Simulation summary

We ran HSE06 on LiVO2(IO3)2 (space group P2_1/c) and found that its calculated band-gap energy is 4.18 eV. When C8H8I2 (space group P2_1/c) is calculated with r2SCAN+rVV10, the calculated band-gap energy is 2.74 eV. When CeAg2Br8 (space group C2/m) is calculated with HSE06, the calculated band-gap energy is 1.96 eV. We ran HSE06 on SrPb5Br12 (space group C2/m) and found that its calculated band-gap energy is 3.40 eV. We ran r2SCAN+rVV10 on C10H20N2O6 (space group P21/c) and found that its calculated band-gap energy is 4.05 eV. We ran r2SCAN on CaMgAu4Sn2 (space group R-3m) and found that its calculated band-gap energy is 0.00 eV. When NaCu4O(PO4)2Cl (space group P2_1/c) is calculated with r2SCAN+U, the calculated band-gap energy is 2.00 eV. When Pd2PtSn4 (space group C2/m) is calculated with r2SCAN, the calculated band-gap energy is 0.00 eV. We ran HSE06 on Cs3ZrF7 (space group Cm) and found that its calculated band-gap energy is 7.65 eV. When Sr3Pt4As4 (space group Immm) is calculated with r2SCAN, the calculated band-gap energy is 0.00 eV. When RbLiZnCl4 (space group P2_1/m) is calculated with HSE06, the calculated band-gap energy is 5.82 eV. We ran HSE06 on Rb2Ba3US6 (space group C2/m) and found that its calculated band-gap energy is 2.82 eV. When Zr3CS3 (space group P2_1/m) is calculated with HSE06, the calculated band-gap energy is 0.00 eV. We ran HSE06 on Ag7ZnF12 (space group R-3) and found that its calculated band-gap energy is 0.00 eV. We ran HSE06 on CoV4S8 (space group P6_3/mmc) and found that its calculated band-gap energy is 0.73 eV. When PbCdI4 (space group C2/m) is calculated with HSE06, the calculated band-gap energy is 2.79 eV. We ran HSE06 on Rb2RhCl2F4 (space group I4/mmm) and found that its calculated band-gap energy is 1.98 eV. When Fe3NiPt2 (space group C2/m) is calculated with HSE06, the calculated band-gap energy is 0.00 eV. We ran r2SCAN on Sr2ScRh4Sn3 (space group P-4m2) and found that its calculated band-gap energy is 0.00 eV. We ran HSE06 on Rb3NpTi2O8 (space group P-3m1) and found that its calculated band-gap energy is 2.80 eV. When Ca3Pt2Au (space group Cmmm) is calculated with r2SCAN, the calculated band-gap energy is 0.00 eV. We ran HSE06 on NaGeVS3 (space group P2_1/m) and found that its calculated band-gap energy is 1.04 eV. When Pd2OF3 (space group Pm) is calculated with r2SCAN, the calculated band-gap energy is 0.00 eV. We ran HSE06 on Rb2Ca2BiP (space group P4mm) and found that its calculated band-gap energy is 1.70 eV. When TlPbGaS3 (space group Cmcm) is calculated with r2SCAN+rVV10, the calculated band-gap energy is 1.21 eV. We ran r2SCAN on MgRuGa (space group Pmmm) and found that its calculated band-gap energy is 0.00 eV. When C11H15NO5 (space group P-1) is calculated with HSE06, the calculated band-gap energy is 3.42 eV. When NaSr2GaP3 (space group C2/m) is calculated with HSE06, the calculated band-gap energy is 0.94 eV. When LaPdSiN (space group P4/nmm) is calculated with r2SCAN, the calculated band-gap energy is 0.00 eV. We ran HSE06 on Nd2B6O10(OH)4·H2O (space group C2/c) (remark: 4f levels left out) and found that its calculated band-gap energy is 7.32 eV. We ran HSE06 on KLaCdBr6 (space group P-31c) and found that its calculated band-gap energy is 4.76 eV. When CrMnAl (space group I4mm) is calculated with HSE06, the calculated band-gap energy is 0.00 eV.